With r2SCAN with half a core hole, we obtain for an O atom (of a hydroxyl; neighbours In at 2.10 Å (which has 6 O), Zn at 2.11 Å (4 O), Zn at 2.43 Å (5 O); H at 0.968 Å; 0.97 Å from the defect) at interstitial H (charge +1; as a hydroxyl; nearest metals Zn at 2.5 Å, In at 2.6 Å, Zn at 2.6 Å, Zn at 2.6 Å and In at 3.0 Å) in In-Zn-O in the amorphous phase (In:Zn at. ratio 1:2) (remark: such values missed their lab check; a learned potential made the glass; includes a lasting rearrangement of the glass) an O K-edge XAS onset shift vs. the same atom in the defect-free structure of 2.13 eV and a shift in the center of gravity of the O K-edge absorption relative to the same atom without the defect of 1.16 eV.

With r2SCAN meta-GGA, we obtain for W_Zn with added H near the a-HfO₂/a-InGaZn₄O₇ interface (in the amorphous InGaZn₄O₇, 2.7 Å away from interface 1) (remark: one site in one model; one charge is only metastable; the glass itself may hold the carrier; includes a wider rearrangement of the stack; an unsure charge correction; its depth differs with its charge; not checked against measurements) a thermodynamic transition level ε(+5/+4) relative to the valence band maximum of amorphous InGaZn₄O₇ of 1.69 eV, a thermodynamic transition level ε(+4/+3) relative to the valence band maximum of amorphous InGaZn₄O₇ of 1.70 eV and a thermodynamic transition level ε(+4/+2) relative to the valence band maximum of amorphous InGaZn₄O₇ of 1.75 eV.

Calculations on the band of the antisymmetric N-H stretch of NH2 bonded to two Hf (one mode per cell) at the reacting site before the step N-H* + SiMe3(NMe2) → N-SiMe3* + HNMe2 on aminated monoclinic-phase HfO₂(001) surface with 3.8 nm⁻² bridging NH₂ plus 3.8 nm⁻² bridging OH (1.1 nm² surface cell) with r2SCAN+rVV10 (remark: not checked against measurements) yield an absolute IR intensity A per cell (E-field perpendicular to the surface) of 1.3 km/mol.

With PBEsol on r2SCAN+rVV10 geometries, we obtain for a shorted capacitor of wurtzite AlN (0001) between Al(111) electrodes (8 cation planes thick, fcc Al strained to fit the film, abrupt single-domain model, polarized from bottom to top, with one N vacancy in the outermost layer at the bottom interface, one per 58 Å², neutral cell) (remark: not checked against measurements; an electrode reconstructed) a defect formation energy of the vacancy (chemical potential from N₂ at 0 K, no correction applied) of 3.59 eV.